Simulation summary

r2SCAN predicts that Ag6InGa8 (No. 148) has an imaginary part of the interband dielectric function at 3 eV of 9.3 and an imaginary part of the interband dielectric function at 5 eV of 3.4. r²SCAN+rVV10 gives LaTh3Bi4 (No. 65) an imaginary part of the interband dielectric function at 0.5 eV of 3.6, an imaginary part of the interband dielectric function at 0.75 eV of 2.0, an imaginary part of the interband dielectric function at 1 eV of 1.7, an imaginary part of the interband dielectric function at 1.25 eV of 3.0, an imaginary part of the interband dielectric function at 1.5 eV of 5.2 and an imaginary part of the interband dielectric function at 2 eV of 6.2. r2SCAN gives Sr3Ni4Cu4 (No. 217) an imaginary part of the interband dielectric function at 3 eV of 8.4 and an imaginary part of the interband dielectric function at 5 eV of 4.7. r2SCAN predicts that Nb9PdAs7 (No. 174) has an imaginary part of the interband dielectric function at 3 eV of 15 and an imaginary part of the interband dielectric function at 5 eV of 11. r2SCAN gives LaIrAuSn2 (No. 129) an imaginary part of the interband dielectric function at 0.5 eV of 38, an imaginary part of the interband dielectric function at 0.75 eV of 33, an imaginary part of the interband dielectric function at 1 eV of 27, an imaginary part of the interband dielectric function at 1.25 eV of 26, an imaginary part of the interband dielectric function at 1.5 eV of 19 and an imaginary part of the interband dielectric function at 2 eV of 13. r2SCAN gives CaNiRhAs2 (No. 119) an imaginary part of the interband dielectric function at 0.5 eV of 63, an imaginary part of the interband dielectric function at 0.75 eV of 34, an imaginary part of the interband dielectric function at 1 eV of 16, an imaginary part of the interband dielectric function at 1.25 eV of 14, an imaginary part of the interband dielectric function at 1.5 eV of 14 and an imaginary part of the interband dielectric function at 2 eV of 14. r2SCAN predicts that MgTaRhIr (No. 119) has an imaginary part of the interband dielectric function at 0.5 eV of 25, an imaginary part of the interband dielectric function at 0.75 eV of 25, an imaginary part of the interband dielectric function at 1 eV of 21, an imaginary part of the interband dielectric function at 1.25 eV of 19, an imaginary part of the interband dielectric function at 1.5 eV of 19 and an imaginary part of the interband dielectric function at 2 eV of 23. r²SCAN+rVV10 predicts that Y4BiSb2Se (No. 10) has an imaginary part of the interband dielectric function at 3 eV of 10 and an imaginary part of the interband dielectric function at 5 eV of 10. r2SCAN predicts that MgNiCu (Imma) has an imaginary part of the interband dielectric function at 0.5 eV of 85, an imaginary part of the interband dielectric function at 0.75 eV of 45, an imaginary part of the interband dielectric function at 1 eV of 31, an imaginary part of the interband dielectric function at 1.25 eV of 30, an imaginary part of the interband dielectric function at 1.5 eV of 25 and an imaginary part of the interband dielectric function at 2 eV of 17. r2SCAN predicts that ScCoC (C2/m) has an imaginary part of the interband dielectric function at 0.5 eV of 22, an imaginary part of the interband dielectric function at 0.75 eV of 33, an imaginary part of the interband dielectric function at 1 eV of 29, an imaginary part of the interband dielectric function at 1.25 eV of 27, an imaginary part of the interband dielectric function at 1.5 eV of 23 and an imaginary part of the interband dielectric function at 2 eV of 19. r2SCAN predicts that Pd8Zn2S (Immm) has an imaginary part of the interband dielectric function at 0.5 eV of 61, an imaginary part of the interband dielectric function at 0.75 eV of 48, an imaginary part of the interband dielectric function at 1 eV of 40, an imaginary part of the interband dielectric function at 1.25 eV of 29, an imaginary part of the interband dielectric function at 1.5 eV of 25 and an imaginary part of the interband dielectric function at 2 eV of 22. r2SCAN gives PdPt2Ag (R-3m) an imaginary part of the interband dielectric function at 3 eV of 11 and an imaginary part of the interband dielectric function at 5 eV of 4.9. r2SCAN gives In2Ta3S6 (No. 155) an imaginary part of the interband dielectric function at 0.5 eV of 1.7, an imaginary part of the interband dielectric function at 0.75 eV of 1.1, an imaginary part of the interband dielectric function at 1 eV of 0.80, an imaginary part of the interband dielectric function at 1.25 eV of 1.6, an imaginary part of the interband dielectric function at 1.5 eV of 5.3 and an imaginary part of the interband dielectric function at 2 eV of 8.0. r2SCAN predicts that CaIrP (No. 198) has an imaginary part of the interband dielectric function at 3 eV of 12 and an imaginary part of the interband dielectric function at 5 eV of 5.1. r²SCAN+rVV10 gives Ca2PdGa (No. 160) an imaginary part of the interband dielectric function at 0.5 eV of 86, an imaginary part of the interband dielectric function at 0.75 eV of 25, an imaginary part of the interband dielectric function at 1 eV of 14, an imaginary part of the interband dielectric function at 1.25 eV of 16, an imaginary part of the interband dielectric function at 1.5 eV of 8.7 and an imaginary part of the interband dielectric function at 2 eV of 5.1. r2SCAN predicts that NpCr2Si2C (No. 123) has an imaginary part of the interband dielectric function at 0.5 eV of 48, an imaginary part of the interband dielectric function at 0.75 eV of 32, an imaginary part of the interband dielectric function at 1 eV of 25, an imaginary part of the interband dielectric function at 1.25 eV of 20, an imaginary part of the interband dielectric function at 1.5 eV of 18 and an imaginary part of the interband dielectric function at 2 eV of 18. r2SCAN predicts that Y3Cu4Zn4 (Immm) has an imaginary part of the interband dielectric function at 3 eV of 4.4 and an imaginary part of the interband dielectric function at 5 eV of 6.5. r2SCAN gives TiMnFeGe (F-43m) an imaginary part of the interband dielectric function at 3 eV of 16 and an imaginary part of the interband dielectric function at 5 eV of 10. r2SCAN predicts that Tm2Pd2In (P4/mbm) has an imaginary part of the interband dielectric function at 3 eV of 10 and an imaginary part of the interband dielectric function at 5 eV of 6.4. r2SCAN predicts that ZrTaC (No. 156) has an imaginary part of the interband dielectric function at 0.5 eV of 21, an imaginary part of the interband dielectric function at 0.75 eV of 34, an imaginary part of the interband dielectric function at 1 eV of 29, an imaginary part of the interband dielectric function at 1.25 eV of 27, an imaginary part of the interband dielectric function at 1.5 eV of 18 and an imaginary part of the interband dielectric function at 2 eV of 18. r2SCAN predicts that NbRh5Zn2 (No. 139) has an imaginary part of the interband dielectric function at 0.5 eV of 76, an imaginary part of the interband dielectric function at 0.75 eV of 67, an imaginary part of the interband dielectric function at 1 eV of 54, an imaginary part of the interband dielectric function at 1.25 eV of 45, an imaginary part of the interband dielectric function at 1.5 eV of 38 and an imaginary part of the interband dielectric function at 2 eV of 39. r2SCAN predicts that Mg4Sn3 (No. 71) has an imaginary part of the interband dielectric function at 3 eV of 12 and an imaginary part of the interband dielectric function at 5 eV of 2.4. r2SCAN gives RhPt6Al (P4/mmm) an imaginary part of the interband dielectric function at 3 eV of 14 and an imaginary part of the interband dielectric function at 5 eV of 5.3. r2SCAN gives NpNiSi3 (I4mm) an imaginary part of the interband dielectric function at 0.5 eV of 42, an imaginary part of the interband dielectric function at 0.75 eV of 39, an imaginary part of the interband dielectric function at 1 eV of 33, an imaginary part of the interband dielectric function at 1.25 eV of 29, an imaginary part of the interband dielectric function at 1.5 eV of 26 and an imaginary part of the interband dielectric function at 2 eV of 25.